Relaxed structures from a DFT study of Ga on Si's site near the interface of amorphous SiO2 on amorphous InGaZnO4

They can include metastable forms and reference structures, such as a clean host or a free molecule. Learned potentials proposed many of the starting structures, and made any amorphous part.

A periodic cell (Ga41In40O300Si69Zn40, net moment 1 μB), relaxed in HSE06:
490
Lattice="11 11 0 -11 11 0 0 0 26.3236" pbc="T T T"
O -4.119 4.568 0.004
O -6.243 10.329 0.015
O 4.763 10.33 0.015
Si -1.69 10.091 0.111
Si 9.31 10.092 0.087
O -3.382 9.976 0.175
O 7.62 9.98 0.18
O -1.255 11.561 0.443
O 9.751 11.564 0.401
O -4.293 12.906 0.408
O 6.714 12.91 0.403
O 1.555 7.5 0.52
O 1.558 18.496 0.525
Zn -2.155 2.169 0.575
Zn 0.44 5.807 0.588
Zn -2.167 13.165 0.598
O -6.358 14.773 0.554
O 4.649 14.779 0.555
Zn 0.438 16.808 0.59
O 2.163 2.504 0.719
Ga -4.73 11.165 0.72
Ga 6.273 11.173 0.718
O 2.179 13.511 0.717
O -8.864 10.455 0.815
O 2.14 10.466 0.809
In -5.603 5.81 0.928
In 5.398 5.808 0.923
O -1.464 6.055 0.99
O -1.467 17.054 0.994
O -4.342 7.461 1.115
O 6.657 7.46 1.121
O -1.01 9.052 1.181
O -1.002 20.055 1.154
In -2.376 7.599 1.885
Ga 0.925 8.72 1.923
In -2.37 18.611 1.876
Ga 0.933 19.728 1.917
Zn 2.995 3.877 1.976
Zn 2.997 14.882 1.98
O -1.948 3.228 2.173
O 1.049 4.736 2.19
In -9.095 12.011 2.198
In 1.903 12.016 2.194
O -1.956 14.236 2.187
O 1.047 15.737 2.192
O -4.954 10.782 2.48
O 6.044 10.79 2.477
O 4.319 5.41 2.676
Zn -6.388 9.39 2.741
Zn 4.609 9.394 2.732
O 4.319 16.412 2.681
O -8.284 8.469 2.849
O 2.712 8.47 2.844
Ga -0.312 3.61 2.862
Ga -0.316 14.614 2.867
O -0.033 7.485 3.093
O -10.255 10.258 3.121
O 0.744 10.258 3.119
O -0.032 18.492 3.088
O -5.012 13.838 3.194
O 5.989 13.84 3.191
O 0.435 2.005 3.305
O 3.505 10.943 3.349
O 0.433 13.007 3.304
O -7.493 10.94 3.353
O -7.88 13.534 3.437
O 3.118 13.536 3.438
Zn -3.147 13.501 3.476
Zn 7.854 13.496 3.458
O -2.838 8.553 3.66
O 8.165 8.558 3.652
Zn 3.657 6.997 3.753
Ga -5.454 15.508 3.802
Ga 5.548 15.509 3.805
Zn 3.659 17.996 3.762
O -3.989 5.612 3.93
Zn 0.799 5.905 3.906
Zn -3.591 10.304 3.856
Zn 7.407 10.306 3.852
O -3.991 16.61 3.929
Zn 0.799 16.91 3.901
In -5.967 12.201 4.018
In 5.031 12.204 4.016
Ga -8.768 9.858 4.166
Ga 2.233 9.859 4.162
O -2.451 11.846 4.243
O 8.549 11.847 4.237
O -5.863 8.214 4.276
O 5.136 8.217 4.263
O -0.646 4.524 4.497
O -0.645 15.53 4.5
In -0.368 0.623 4.65
In -0.368 11.624 4.649
Zn 6.836 7.4 4.849
In -1.049 8.171 4.779
In -1.05 19.171 4.779
O 2.416 6.139 4.941
Zn -4.161 7.398 4.863
O 2.412 17.14 4.945
Ga -8.446 13.203 5.17
Ga 2.55 13.205 5.171
O -4.839 10.889 5.269
O 6.159 10.889 5.265
In -2.59 4.943 5.378
O -9.268 11.56 5.394
O 1.731 11.561 5.391
In -2.591 15.951 5.38
O -6.244 15.577 5.463
O 4.755 15.579 5.465
O -3.704 14.173 5.596
O 7.292 14.172 5.593
O -8.381 9.016 5.717
O 2.622 9.016 5.711
O -0.454 9.847 5.72
O -0.456 20.847 5.72
O -2.406 6.955 5.829
O -2.414 17.964 5.825
O -6.751 12.878 5.902
O 4.247 12.88 5.899
Zn -5.941 9.317 5.983
Zn 5.051 9.316 5.973
O 0.188 7.021 6.104
O 0.184 18.024 6.112
O 1.863 3.562 6.247
O -0.897 1.865 6.303
Zn -0.129 3.657 6.332
Ga 3.143 4.977 6.291
O -0.893 12.867 6.305
O 1.86 14.562 6.251
Zn -0.133 14.661 6.333
Ga 3.142 15.976 6.294
In -3.071 12.262 6.361
In 7.927 12.261 6.354
Ga 1.89 7.53 6.523
Ga 1.887 18.529 6.527
Ga -5.358 14.527 6.747
Ga 5.643 14.528 6.747
O 6.223 7.949 6.955
O -4.767 7.952 6.967
O -1.552 4.79 7.287
In -9.009 10.488 7.254
In 1.988 10.489 7.251
O -1.554 15.795 7.287
O 8.168 10.518 7.445
O 2.989 6.378 7.452
Ga -0.992 6.632 7.503
O -2.829 10.521 7.452
O 2.985 17.377 7.457
Ga -0.988 17.632 7.516
Zn -0.964 9.834 7.598
O -6.755 10.152 7.566
O 4.241 10.154 7.559
Ga -6.502 11.974 7.644
Ga 4.494 11.976 7.639
O -4.877 12.841 7.605
O 6.122 12.838 7.599
Zn -0.965 20.835 7.598
O -4.413 4.912 7.684
O -4.417 15.912 7.688
Ga -3.474 8.858 7.894
Ga 7.521 8.852 7.874
O -7.014 14.888 7.902
O 3.986 14.887 7.904
O 1.59 8.625 8.186
O -8.263 12.261 8.167
O 2.733 12.263 8.164
O 1.589 19.625 8.193
Zn -0.643 1.66 8.338
O -1.785 8.132 8.257
Zn -0.641 12.661 8.339
O -1.789 19.133 8.259
Zn -5.292 6.631 8.403
Zn 5.7 6.631 8.397
O -10.69 10.986 8.449
O -2.52 13.23 8.443
O 8.479 13.228 8.439
Ga 2.391 3.016 8.464
O 0.309 10.984 8.452
Ga 2.389 14.017 8.467
Ga -3.038 4.029 8.602
Ga -3.039 15.029 8.604
O 0.559 3.26 8.73
O 0.557 14.26 8.741
O 0.358 6.171 8.782
O 0.359 17.169 8.795
In 2.289 6.968 9.404
Ga -4.2 12.485 9.401
Ga 6.798 12.478 9.392
In 2.295 17.968 9.41
O -6.647 7.64 9.509
O 4.351 7.637 9.505
Ga -0.218 4.684 9.648
O -4.157 9.127 9.597
O 6.833 9.115 9.578
In -6.253 9.622 9.71
In 4.738 9.621 9.695
O -5.979 11.716 9.675
O 5.018 11.713 9.668
Ga -0.217 15.682 9.665
Zn -6.176 15.082 9.824
Zn 4.822 15.08 9.829
O -2.051 4.882 9.931
O -4.381 14.303 9.932
O 6.616 14.298 9.921
O -2.051 15.878 9.931
Zn 0.921 9.646 9.993
Zn 0.926 20.632 9.989
O -7.884 14.007 10.255
O 3.113 14.009 10.258
O -4.697 6.14 10.427
O -4.699 17.137 10.439
O 3.498 5.552 10.564
O 3.501 16.553 10.572
O 2.858 10.119 10.746
O -8.137 10.117 10.756
O 10.301 10.323 10.846
O -3.338 11.718 10.827
O 7.66 11.705 10.818
In -2.654 9.684 10.898
In 8.344 9.669 10.864
O -0.695 10.34 10.865
In -7.837 12.114 11.018
In 3.165 12.114 11.019
O 1.386 7.988 11.098
O 1.397 18.986 11.105
Ga -3.061 5.839 11.217
Ga -3.062 16.825 11.221
O 0.545 4.959 11.31
Ga -6.211 6.729 11.321
Ga 4.781 6.725 11.319
O 0.535 15.96 11.332
O -1.227 2.473 11.418
Zn 2.377 4.279 11.525
O -1.226 13.487 11.458
Zn 2.373 15.281 11.53
O -2.023 7.285 11.658
O -2.002 18.25 11.671
Ga -0.409 0.867 11.847
In -3.255 13.642 11.815
In 7.741 13.646 11.79
Ga -0.405 11.879 11.873
O 1.288 1.559 12
O 1.294 12.568 12.002
O -6.239 8.474 12.08
O 4.733 8.463 12.081
In 0.126 6.892 12.343
O 5.727 13.472 12.339
O -5.267 13.488 12.361
In 0.142 17.895 12.359
Zn -0.421 3.804 12.585
O -3.416 4.617 12.552
Zn -0.437 14.83 12.627
O -3.392 15.619 12.576
In -8.288 8.904 12.743
In 2.693 8.891 12.737
O 7.556 9.447 12.767
O -3.423 9.487 12.809
O 4.567 5.692 13.074
O -7.377 12.131 13.084
O 3.624 12.129 13.085
O 4.585 16.704 13.077
O 2.186 6.835 13.386
O -1.053 11.021 13.441
O 9.948 11.009 13.415
O 2.208 17.852 13.393
O 2.459 4.153 13.456
Zn -2.476 7.904 13.527
Ga -5.224 9.188 13.54
Ga 5.747 9.175 13.535
Si 5.143 12.525 13.542
O 2.479 15.168 13.461
Zn -2.485 18.889 13.519
O -0.844 5.471 13.567
Si -5.865 12.535 13.556
O -0.589 8.361 13.718
O -5.054 11.13 13.684
O 5.932 11.103 13.66
Zn 7.916 11.157 13.661
O -0.751 16.488 13.664
O -0.596 19.36 13.715
O -9.619 10.095 13.786
O 1.381 10.099 13.775
Zn -3.073 11.195 13.762
Si 3.12 5.604 13.898
O 8.229 13.031 13.943
In -5.027 15.224 13.896
In 5.983 15.221 13.896
Si 3.14 16.618 13.901
In 1.911 2.053 14.004
O -2.748 13.088 14.022
In 1.928 13.068 13.997
O -0.147 2.664 14.135
Si -0.15 9.85 14.175
O -0.119 13.679 14.155
Si -0.156 20.848 14.167
O -4.274 7.786 14.442
O 6.688 7.772 14.416
O -6.882 9.214 14.532
O 4.09 9.195 14.544
O -5.859 13.545 14.788
O 5.172 13.53 14.778
Si -1.555 2.496 14.931
Si -1.507 13.535 14.989
Si -1.267 5.365 15.123
Si -1.224 16.445 15.208
O -2.009 3.968 15.439
O -2.328 17.631 15.44
O -4.644 5.328 15.515
O 3.428 5.629 15.482
O -2.298 6.59 15.457
O -4.63 16.314 15.521
O 3.437 16.64 15.489
Si -3.944 6.726 15.647
O -1.879 15.013 15.555
Si -3.972 17.733 15.632
O -0.613 10.008 15.738
O -0.648 21.005 15.722
O 0.096 5.394 15.966
O -8.867 12.994 15.972
O 2.168 13.025 15.96
Si -6.897 9.691 16.095
Si 4.068 9.696 16.098
O 0.058 16.694 16.142
O -1.308 1.521 16.189
O -1.24 12.534 16.222
O -5.574 10.592 16.303
O 5.389 10.605 16.285
O -8.209 10.511 16.523
O 2.76 10.525 16.53
O -3.062 10.77 16.531
O 7.898 10.731 16.565
Si -1.454 11.003 16.69
Si 9.502 10.992 16.675
Si 3.59 5.117 17.015
O 6.659 7.408 17.05
Si 3.616 16.127 17.018
O -4.299 7.384 17.076
O -6.729 8.454 17.102
O 4.229 8.483 17.144
Si -8.491 11.996 17.145
Si 2.505 12.023 17.139
O -6.601 14.742 17.078
O 4.416 14.747 17.073
Si -4.457 11.195 17.277
Si 6.501 11.185 17.279
O -4.66 12.794 17.41
O 6.335 12.788 17.421
Si 0.553 5.464 17.502
O 2.093 4.974 17.629
O 2.116 15.971 17.635
Si 0.605 16.544 17.638
O 0.357 6.997 17.917
Si -5.697 7.497 17.886
Si 5.273 7.495 17.881
Si -6.013 13.535 17.943
Si 4.986 13.539 17.949
O 4.468 6.111 17.952
O -7.178 12.42 18.013
O 3.818 12.425 18.016
O 4.482 17.117 17.971
O -1.006 10.787 18.219
O 9.967 10.784 18.197
O -9.685 11.927 18.229
O 1.299 11.987 18.209
O 0.603 18.036 18.271
O -0.417 4.539 18.434
O -0.394 15.61 18.511
O 6.372 10.547 18.762
O -4.518 10.556 18.761
Si -0.029 0.718 19.06
Si -0.033 11.781 19.062
O -0.846 2.085 19.321
O -5.238 8.09 19.332
O 5.741 8.059 19.337
O -0.906 13.128 19.251
O -5.615 14.104 19.416
O 5.367 14.106 19.424
Ga 0.796 7.488 19.535
O 2.682 7.939 19.601
O 2.622 19.139 19.61
Si -0.639 3.618 19.735
Si 1.183 18.407 19.716
Si -0.653 14.625 19.761
Si -5.113 9.611 19.917
Si 5.802 9.584 19.91
O 4.246 9.876 20.328
O 3.146 4.016 20.409
O -6.636 9.971 20.353
O 3.128 15 20.449
O -0.14 8.658 20.456
O -10.68 11.039 20.473
O 0.377 11.206 20.509
O 0.189 19.409 20.503
O 1.496 6.173 20.582
O 1.382 17.05 20.554
O 0.659 3.683 20.675
O -1.888 4.121 20.662
O 0.65 14.559 20.7
Si -6.28 14.846 20.665
Si 4.71 14.853 20.675
O -1.894 15.127 20.696
O 5.275 5.354 20.902
Si 3.287 8.74 20.944
Si -7.649 8.837 20.88
O 5.265 16.363 20.878
Si 1.841 4.675 21.064
Si 1.79 15.598 21.094
O -4.259 9.776 21.269
Si 0.519 9.825 21.326
O 6.634 9.786 21.265
Si 0.634 20.729 21.341
O 2.074 9.468 21.684
O -8.8 9.582 21.733
O 4.033 7.618 21.825
O -6.934 7.665 21.752
O -6.037 14 22.017
O 4.975 14.008 22.024
Si -5.969 6.414 22.081
Si 5.036 6.378 22.122
Si -2.165 3.99 22.249
Si -2.185 14.96 22.277
O -4.502 6.966 22.42
O 6.486 6.975 22.441
O -3.463 14.017 22.527
O 7.548 14.066 22.524
O 1.989 4.76 22.667
O 1.937 15.755 22.688
O -0.162 20.815 22.721
O -0.197 9.961 22.751
Si -4.265 10.364 22.793
Si 6.745 10.374 22.783
O -2.083 19.026 22.834
O -2.083 8.081 22.853
O -4.953 11.825 22.878
O 6.1 11.852 22.896
O -0.84 3.439 22.99
O -2.425 5.445 22.967
O 8.338 10.587 23.037
Si -4.896 13.421 22.994
Si 6.128 13.451 22.998
O -0.852 14.423 23.01
O -2.476 16.4 23.015
O -2.701 10.628 23.148
Si -3.117 6.904 23.204
Si -3.131 17.878 23.225
O 4.387 16.581 23.342
O 4.423 5.547 23.392
Si -1.57 9.521 23.429
Si 9.436 9.47 23.39
O -4.931 9.355 23.839
Si 2.945 5.066 23.909
O 6.103 9.382 23.856
Si 2.935 16.075 23.898
O -5.221 13.886 24.514
O 5.797 13.915 24.516
Si -0.44 3.466 24.562
Si -0.438 14.458 24.579
O 2.386 6.352 24.738
O 2.376 17.35 24.741
O 0.72 2.376 24.825
O 2.954 3.698 24.787
O -3.399 6.922 24.811
O 0.733 13.379 24.831
O 2.971 14.704 24.775
O -3.4 17.928 24.83
O -1.301 9.433 25.009
O -1.332 20.432 24.977
O -8.171 9.092 25.08
O 2.834 9.097 25.077
O -8.037 11.927 25.104
O 2.979 11.934 25.098
O -0.111 4.952 25.163
O -0.116 15.95 25.169
O -1.873 3.202 25.311
O -1.866 14.19 25.336
Si 2.231 2.372 25.425
Si 2.247 13.38 25.422
In -2.299 5.286 25.64
In -4.804 8.451 25.628
In 6.197 8.458 25.639
In -2.302 16.274 25.649
Si 2.758 7.591 25.716
Si 2.757 18.587 25.717
Si -7.844 10.49 25.883
Si 3.161 10.496 25.881
Si -5.057 14.222 26.085
Si 5.954 14.234 26.09
O -6.691 7.296 26.199
O 4.31 7.302 26.202
O -4.131 15.561 26.309

A periodic cell (Ga41In40O300Si69Zn40, charge -1), relaxed in HSE06:
490
Lattice="11 11 0 -11 11 0 0 0 26.3236" pbc="T T T"
O -6.241 10.33 0.025
O 4.762 10.321 0.003
Si -1.685 10.092 0.104
Si 9.311 10.078 0.086
O -3.378 9.971 0.184
O 7.621 9.964 0.175
O -1.253 11.562 0.447
O 9.753 11.552 0.388
O -4.28 12.904 0.419
O 6.718 12.902 0.409
O 1.551 7.5 0.516
O 1.555 18.501 0.523
Zn -2.149 2.159 0.574
Zn 0.434 5.81 0.585
Zn -2.158 13.171 0.59
O -6.345 14.759 0.572
O 4.656 14.768 0.556
Zn 0.419 16.822 0.598
O 2.171 2.507 0.732
Ga -4.723 11.163 0.722
Ga 6.277 11.16 0.71
O 2.18 13.515 0.721
O -8.863 10.457 0.818
O 2.143 10.464 0.81
In -5.604 5.804 0.912
In 5.377 5.806 0.898
O -1.475 6.053 0.989
O -1.493 17.076 0.976
O -4.351 7.461 1.111
O 6.609 7.48 1.116
O -1.004 9.054 1.178
O -1.011 20.056 1.177
In -2.419 18.623 1.85
In -2.383 7.606 1.867
Ga 0.93 8.722 1.913
Ga 0.932 19.726 1.916
Zn 2.998 3.877 1.98
Zn 2.998 14.882 1.979
O -1.945 3.218 2.175
O 1.047 4.736 2.192
In -9.09 12.012 2.201
In 1.908 12.014 2.193
O -1.95 14.236 2.187
O 1.043 15.739 2.192
O -4.952 10.784 2.484
O 6.047 10.783 2.473
O 4.319 5.413 2.672
Zn -6.384 9.39 2.734
Zn 4.617 9.386 2.729
O 4.321 16.411 2.675
O -8.271 8.47 2.845
O 2.723 8.469 2.84
Ga -0.31 3.607 2.862
Ga -0.311 14.611 2.869
O -0.019 7.487 3.092
O -10.25 10.255 3.124
O 0.75 10.257 3.119
O -0.008 18.488 3.092
O -5.008 13.836 3.2
O 5.991 13.835 3.194
O 0.439 2.003 3.309
O 3.51 10.94 3.35
O 0.44 13.006 3.307
O -7.489 10.941 3.358
O -7.877 13.536 3.446
O 3.12 13.537 3.44
Zn -3.144 13.496 3.468
Zn 7.855 13.491 3.456
O -2.836 8.552 3.65
O 8.16 8.552 3.647
Zn 3.661 6.995 3.753
Ga -5.454 15.51 3.796
Ga 5.548 15.507 3.799
Zn 3.666 17.995 3.758
O -3.989 5.608 3.927
Zn 0.804 5.903 3.9
Zn -3.586 10.304 3.854
Zn 7.409 10.303 3.851
O -3.99 16.61 3.932
Zn 0.808 16.905 3.904
In -5.963 12.201 4.023
In 5.034 12.2 4.017
Ga -8.761 9.852 4.163
Ga 2.238 9.853 4.158
O -2.447 11.845 4.242
O 8.551 11.843 4.238
O -5.857 8.216 4.279
O 5.138 8.216 4.274
O -0.644 4.521 4.497
O -0.64 15.525 4.504
In -0.365 0.619 4.649
In -0.364 11.62 4.649
In -1.047 8.167 4.771
In -1.047 19.164 4.763
O 2.418 6.136 4.941
Zn -4.156 7.398 4.854
Zn 6.839 7.398 4.855
O 2.422 17.137 4.945
Ga -8.445 13.2 5.176
Ga 2.553 13.202 5.172
O -4.829 10.89 5.274
O 6.164 10.888 5.266
In -2.588 4.942 5.374
O -9.268 11.558 5.399
O 1.732 11.558 5.395
In -2.588 15.945 5.376
O -6.244 15.574 5.461
O 4.757 15.574 5.462
O -3.702 14.17 5.6
O 7.294 14.17 5.595
O -8.379 9.014 5.716
O 2.62 9.014 5.711
O -0.464 9.844 5.717
O -0.471 20.841 5.713
O -2.408 6.955 5.82
O -2.406 17.958 5.821
O -6.75 12.875 5.907
O 4.248 12.875 5.901
Zn -5.931 9.318 5.987
Zn 5.058 9.316 5.98
O 0.187 7.019 6.103
O 0.188 18.021 6.106
O -0.894 1.863 6.303
O 1.864 3.56 6.254
Zn -0.13 3.656 6.332
Ga 3.146 4.976 6.292
O -0.892 12.863 6.307
O 1.864 14.56 6.256
Zn -0.131 14.657 6.337
Ga 3.148 15.975 6.295
In -3.071 12.257 6.36
In 7.929 12.258 6.355
Ga 1.889 7.527 6.523
Ga 1.89 18.527 6.526
Ga -5.355 14.526 6.746
Ga 5.647 14.526 6.746
O -4.764 7.956 6.978
O 6.232 7.952 6.965
O -1.552 4.79 7.282
In -9.002 10.486 7.256
In 1.993 10.485 7.253
O -1.553 15.793 7.285
O 2.989 6.377 7.453
Ga -0.99 6.629 7.504
O -2.827 10.524 7.464
O 8.168 10.523 7.458
O 2.99 17.377 7.457
Ga -0.989 17.631 7.506
Zn -0.962 9.829 7.598
O -6.753 10.153 7.568
O 4.242 10.152 7.563
Ga 4.496 11.973 7.646
O -4.874 12.841 7.607
O 6.124 12.837 7.599
Zn -0.964 20.832 7.593
O -4.413 4.913 7.683
Ga -6.5 11.975 7.653
O -4.416 15.913 7.686
Ga -3.472 8.86 7.907
Ga 7.525 8.857 7.892
O -7.012 14.888 7.903
O 3.989 14.887 7.903
O 1.585 8.623 8.184
O -8.263 12.262 8.172
O 2.734 12.263 8.166
O 1.59 19.623 8.189
Zn -0.642 1.658 8.338
O -1.783 8.128 8.255
Zn -0.642 12.657 8.341
O -1.785 19.131 8.256
Zn -5.293 6.632 8.406
Zn 5.699 6.632 8.4
O -10.689 10.983 8.444
O -2.518 13.232 8.445
O 8.481 13.232 8.438
Ga 2.39 3.018 8.465
O 0.311 10.982 8.451
Ga 2.388 14.018 8.461
Ga -3.038 4.031 8.604
Ga -3.04 15.03 8.605
O 0.557 3.259 8.736
O 0.555 14.26 8.739
O 0.362 6.166 8.78
O 0.361 17.167 8.787
In 2.288 6.972 9.406
Ga -4.196 12.487 9.402
Ga 6.801 12.482 9.392
In 2.294 17.969 9.409
O -6.648 7.643 9.511
O 4.348 7.641 9.502
O -4.154 9.127 9.612
O 6.84 9.117 9.597
Ga -0.218 4.684 9.655
In -6.25 9.624 9.718
In 4.744 9.621 9.715
O -5.979 11.717 9.675
O 5.019 11.715 9.668
Ga -0.22 15.684 9.66
Zn -6.176 15.083 9.828
Zn 4.822 15.079 9.83
O -2.051 4.895 9.925
O -4.381 14.305 9.931
O 6.618 14.301 9.92
O -2.053 15.889 9.926
Zn 0.916 9.647 9.998
Zn 0.922 20.639 9.991
O -7.886 14.012 10.257
O 3.109 14.013 10.253
O -4.699 6.141 10.431
O -4.706 17.135 10.436
O 3.493 5.556 10.565
O 3.499 16.555 10.572
O 2.853 10.124 10.748
O -8.139 10.122 10.754
O 10.301 10.339 10.846
O -3.341 11.72 10.831
O 7.659 11.71 10.817
In -2.658 9.688 10.924
In 8.343 9.68 10.895
O -0.7 10.349 10.863
In -7.844 12.119 11.022
In 3.154 12.12 11.016
O 1.384 7.993 11.1
O 1.393 18.99 11.098
Ga -3.061 5.841 11.221
Ga -3.069 16.828 11.22
O 0.539 4.967 11.318
Ga -6.213 6.73 11.324
Ga 4.777 6.727 11.323
O 0.532 15.965 11.327
O -1.23 2.489 11.421
Zn 2.372 4.284 11.53
O -1.233 13.497 11.453
Zn 2.369 15.282 11.529
O -2.027 7.286 11.672
O -2.017 18.257 11.675
In -3.262 13.639 11.826
In 7.739 13.637 11.804
Ga -0.412 0.883 11.852
Ga -0.413 11.888 11.872
O 1.286 1.572 12
O 1.285 12.58 12
O -6.24 8.478 12.08
O 4.742 8.475 12.066
O 5.72 13.486 12.334
In 0.133 6.9 12.361
O -5.278 13.491 12.353
In 0.135 17.899 12.352
Zn -0.44 3.825 12.6
O -3.407 4.617 12.555
Zn -0.44 14.836 12.625
O -3.399 15.621 12.573
In -8.29 8.905 12.743
In 2.694 8.907 12.746
O -3.423 9.488 12.835
O 7.565 9.457 12.8
O 4.567 5.703 13.072
O -7.386 12.137 13.086
O 3.618 12.14 13.077
O 4.583 16.705 13.075
O 2.192 6.848 13.389
O -1.067 11.033 13.436
O 9.941 11.018 13.41
O 2.207 17.852 13.385
O 2.461 4.166 13.459
Zn -2.478 7.895 13.549
Ga -5.231 9.191 13.549
Ga 5.747 9.186 13.535
Si 5.136 12.536 13.536
O 2.473 15.17 13.459
Zn -2.493 18.881 13.539
O -0.819 5.486 13.601
O 5.932 11.12 13.649
Si -5.873 12.541 13.552
O -0.591 8.377 13.716
O -5.062 11.134 13.679
Zn 7.913 11.158 13.741
O -0.755 16.496 13.661
O -0.598 19.366 13.697
O -9.624 10.1 13.768
O 1.368 10.123 13.765
Zn -3.082 11.195 13.805
Si 3.123 5.616 13.909
In -5.032 15.233 13.902
In 5.989 15.227 13.9
Si 3.137 16.618 13.899
In 1.908 2.071 14.01
O 8.23 13.043 13.961
O -2.758 13.096 14.021
In 1.918 13.061 14.005
O -0.149 2.673 14.132
Si -0.16 9.867 14.174
O -0.129 13.686 14.152
Si -0.159 20.853 14.151
O -4.297 7.781 14.445
O 6.666 7.782 14.434
O -6.896 9.221 14.533
O 4.079 9.237 14.509
O 5.161 13.541 14.771
O -5.864 13.551 14.783
Si -1.549 2.511 14.945
Si -1.516 13.547 14.987
Si -1.25 5.384 15.162
Si -1.233 16.457 15.205
O -2.311 6.604 15.445
O -2.336 17.648 15.426
O -2 3.982 15.452
O -4.647 5.326 15.523
O 3.442 5.634 15.486
O -1.89 15.025 15.548
O -4.62 16.315 15.522
O 3.432 16.643 15.486
Si -3.954 6.728 15.652
O -0.631 10.025 15.731
Si -3.986 17.744 15.651
O -0.651 20.999 15.703
O 0.082 5.433 16.031
O -8.892 12.984 15.974
O 2.147 13.026 15.967
Si -6.915 9.697 16.099
Si 4.064 9.704 16.081
O 0.045 16.7 16.142
O -1.287 1.52 16.187
O -1.253 12.546 16.219
O -5.594 10.603 16.299
O 5.384 10.614 16.28
O -8.229 10.508 16.532
O 2.757 10.533 16.508
O -3.084 10.794 16.499
O 7.892 10.759 16.494
Si -1.473 11.016 16.689
Si 9.5 10.988 16.656
Si 3.585 5.128 17.031
Si 3.608 16.125 17.016
O -4.31 7.385 17.079
O 6.662 7.395 17.078
O -6.736 8.457 17.1
O 4.249 8.455 17.057
Si 2.485 12.015 17.145
O 4.411 14.75 17.07
O -6.602 14.75 17.077
Si -8.523 11.994 17.157
Si -4.474 11.204 17.272
Si 6.507 11.193 17.263
O -4.688 12.798 17.423
O 6.322 12.795 17.402
O 2.097 4.96 17.628
Si 0.554 5.477 17.581
O 2.106 15.963 17.624
Si 0.598 16.541 17.637
Si -5.708 7.499 17.889
Si 5.254 7.515 17.893
Si 4.975 13.536 17.945
O 4.465 6.12 17.964
O 0.375 6.983 18.031
O -7.209 12.426 18.017
O 3.8 12.432 18.014
Si -6.042 13.543 17.959
O 4.467 17.12 17.968
O 9.946 10.736 18.173
O -1.05 10.797 18.217
O -9.725 11.911 18.231
O 1.272 11.968 18.202
O 0.612 18.035 18.267
O -0.383 4.454 18.445
O -0.401 15.615 18.514
O -4.519 10.544 18.747
O 6.444 10.562 18.745
Si -0.079 0.692 19.054
Si -0.054 11.761 19.072
O -0.912 13.13 19.242
O -0.947 2.029 19.287
O -5.25 8.089 19.335
O 5.728 8.117 19.326
O -5.65 14.103 19.432
O 5.366 14.106 19.417
O 2.675 8.239 19.52
Ga 1.028 7.469 19.621
O 2.626 19.14 19.607
Si -0.631 3.543 19.744
Si 1.192 18.398 19.714
Si -0.659 14.619 19.761
Si -5.113 9.612 19.915
Si 5.855 9.631 19.927
O -6.636 9.976 20.351
O 4.375 10.019 20.433
O 3.126 14.978 20.448
O 3.1 3.944 20.467
O -0.043 8.598 20.532
O -10.729 11.008 20.467
O 0.325 11.197 20.517
O 1.403 17.038 20.542
O 0.191 19.382 20.509
O 1.272 5.952 20.581
O 0.658 3.417 20.692
O -1.866 4.101 20.669
O 0.645 14.557 20.7
Si 4.71 14.847 20.672
Si -6.324 14.857 20.677
O -1.893 15.133 20.701
Si 3.291 8.87 20.837
O 5.208 5.38 20.856
Si -7.65 8.844 20.878
O 5.248 16.366 20.873
Si 1.735 4.549 21.085
Si 1.793 15.585 21.091
O 6.783 9.786 21.239
O -4.259 9.78 21.265
Si 0.572 9.815 21.34
Si 0.62 20.713 21.339
O -8.808 9.59 21.721
O 2.145 9.614 21.712
O -6.934 7.673 21.755
O 4.02 7.703 21.752
O -6.006 14.033 22.032
O 4.983 14.012 22.026
Si -5.969 6.418 22.077
Si 4.955 6.436 22.052
Si -2.151 3.994 22.249
Si -2.182 14.969 22.282
O -4.499 6.962 22.415
O 6.44 6.953 22.418
O -3.431 13.997 22.547
O 7.551 14.086 22.536
O 1.902 4.636 22.704
O 1.943 15.752 22.684
O -0.16 20.772 22.731
O -0.171 9.977 22.769
Si -4.254 10.371 22.79
Si 6.785 10.374 22.76
O -2.121 19.022 22.843
O -2.087 8.094 22.852
O -4.949 11.83 22.874
O 6.13 11.85 22.86
O -0.841 3.435 23.006
O -2.414 5.45 22.973
Si -4.881 13.427 22.996
Si 6.139 13.444 22.989
O -0.836 14.459 23.014
O -2.501 16.402 23.028
O -2.692 10.633 23.143
O 8.364 10.601 23.098
Si -3.108 6.909 23.195
Si -3.188 17.879 23.209
O 4.332 5.585 23.318
O 4.389 16.587 23.344
Si 9.436 9.447 23.408
Si -1.548 9.531 23.414
O -4.93 9.367 23.837
O 6.117 9.386 23.825
Si 2.89 5.061 23.877
Si 2.936 16.082 23.895
O -5.204 13.881 24.524
O 5.793 13.885 24.515
Si -0.432 3.465 24.57
Si -0.432 14.475 24.582
O 2.332 6.35 24.716
O 2.373 17.36 24.731
O 0.732 2.383 24.842
O 2.969 3.723 24.819
O -3.401 6.924 24.805
O 0.735 13.393 24.84
O 2.972 14.716 24.783
O -3.453 17.925 24.82
O -1.307 9.435 25.005
O -1.312 20.386 24.995
O -8.169 9.1 25.083
O 2.821 9.098 25.073
O -8.025 11.939 25.116
O 2.979 11.94 25.107
O -0.118 4.954 25.174
O -0.115 15.966 25.177
O -1.865 3.197 25.323
O -1.861 14.202 25.334
Si 2.246 2.39 25.434
Si 2.251 13.388 25.425
In -2.297 5.285 25.624
In -4.796 8.45 25.616
In 6.158 8.461 25.606
In -2.313 16.29 25.62
Si 2.734 7.582 25.685
Si 2.755 18.592 25.713
Si -7.84 10.497 25.887
Si 3.156 10.493 25.872
Si -5.046 14.219 26.092
Si 5.958 14.221 26.083
O -6.694 7.294 26.194
O 4.289 7.282 26.161
O -4.12 4.562 26.31
O -4.126 15.562 26.318
